Calculated properties

CdHgTe2 [R3m], (11-20) surface, 6.9 Å film
functional: CHGNet 0.3.0 (machine-learned potential)
surface energy per unit area: 0.05 J/m²

orthorhombic Ag$_2$GeO$_3$(100) surface [Pmmn, No. 59], slab thickness = 6.1 Å
functional: DFT (r2SCAN)
conduction band minimum below the vacuum level: 5.05 eV

tetragonal TiVO$_4$(100) surface [I$\bar{4}$m2, No. 119], slab thickness = 5.7 Å
functional: DFT (r2SCAN)
remark: doubtful: it includes the strain energy of another functional's geometry
surface energy per unit area: 0.65 J/m²

monoclinic ZrSSe [C2/m, No. 12], sheet, 1 ML
functional: PBE+D3(BJ)
calculated direct band gap: 0.555 eV

orthorhombic Ta$_2$Nb$_3$N$_5$ [Amm2, No. 38]
functional: DFT-PBE
ΔH$_f$: -1.17 eV per atom

hexagonal Y$_2$O$_2$S [P$\bar{3}$m1, No. 164]
functional: HSE06@PBE
calculated direct band gap: 4.434 eV

monoclinic Mg$_3$Al$_2$N$_4$ [C2/c, No. 15], Na$_{\mathrm{Mg}}$ (12-fold site), x_Na = 8.33%
functional: DFT-PBE
lattice parameter a: 10.07 angstrom
b: 7.230 angstrom
c: 5.541 angstrom
average distance from the dopant site to its 12 nearest neighbors: 2.502 angstrom
relative change in mean atomic volume: 1.364 %

monoclinic In$_5$AlAs$_2$Sb$_4$ [Pm, No. 6]
functional: PBE+D3
average volume per atom: 32.5 Å3/atom

BaHCl, (100) film, about 9 Å thick
functional: RPBE
ionization potential: 4.85 eV

monoclinic MnPd$_4$Zn [P2$_1$/m, No. 11]
functional: DFT-PBE
remark: not the ground state
minimum nearest-neighbour distance: 2.600 angstrom

WMoS3Te [P3m1]
functional: PBE+D3(BJ)
lattice parameter a: 3.233 angstrom
c: 25.09 angstrom

As2SeS2 [Cm]
functional: PBE+D3(BJ)
effective mass of electrons: 0.33 m_e

Bi2Sb2SeTe5, neutral Te vacancy (site 3 of 5) in a sheet, 20-atom cell
functional: DFT (r2SCAN)
remark: doubtful
total magnetic moment per cell: 0.221 Bohr magnetons
maximum site-projected spin moment: 0.040 Bohr magnetons

rock-salt ScN [Fm-3m], (110) surface, 6.4 Å film
functional: DFT (LDA)
remark: doubtful: it includes the strain energy of another functional's geometry
surface energy per unit area: 2.85 J/m²

orthorhombic BN [Fmm2, No. 42], sheet, 1 ML
functional: DFT (r2SCAN)
remark: doubtful: it includes the strain energy of another functional's geometry
ΔH$_f$: -1.40 eV per atom

trigonal Mg$_4$H$_2$O$_5$ [P$\bar{3}$m1, No. 164]
functional: PBE+D3(BJ)
lattice parameter a: 3.021 angstrom
c: 11.89 angstrom
ρ$_{calc}$: 3.166 g cm⁻³
mean NN distance: 1.689 angstrom
average spacing between adjacent layers: 11.89 angstrom

orthorhombic AlSc$_2$N$_3$(001) surface [Immm, No. 71], slab thickness = 18.5 Å
functional: DFT-PBE
calculated direct band gap: 0.735 eV

NiCuAl2 [P4/mmm], (110) surface, 6.2 Å film
functional: DFT-PBE
mean NN distance: 2.497 angstrom
film thickness (nucleus to nucleus): 4.281 angstrom
minimum nearest-neighbour distance: 2.416 angstrom

cubic ZnCuAl$_4$O$_8$ [F$\bar{4}$3m, No. 216]
functional: PBE+D3(BJ)
remark: doubtful: it includes the strain energy of another functional's geometry
excess enthalpy over a mechanical mixture of I41/amd CuAl$_2$O$_4$ and I41/amd ZnAl$_2$O$_4$: 1.805 meV per atom

trigonal GeSi$_4$C$_5$ [P3m1, No. 156], Ga$_{\mathrm{Ge}}$, 1 of 4 replaced
functional: PET-MAD-S 1.6 (machine-learned potential)
substitution energy E$_{sub}$: 0.45 eV

tetragonal Cd$_2$ZnS$_2$Se [I$\bar{4}$m2, No. 119], neutral Vac$_{\mathrm{Cd}}$, supercell size: 30 atoms, reference: pure elements
functional: DFT-PBEsol
energy of formation: 3.05 eV

monoclinic PtNi$_3$ [C2/c, No. 15]
functional: DFT-PBE
minimum nearest-neighbour distance: 2.504 angstrom

rhombohedral TiTaC$_2$ [R$\bar{3}$m, No. 166], Zr$_{\mathrm{Ta}}$, 1 of 7 replaced
functional: DFT-PBEsol
substitution energy E$_{sub}$: -0.14 eV

antifluorite Mg2Sn [Fm-3m]
functional: r2SCAN+SOC
mean density of states in a window of roughly ±0.4 eV centred on E$_F$: 0.078 states/eV per atom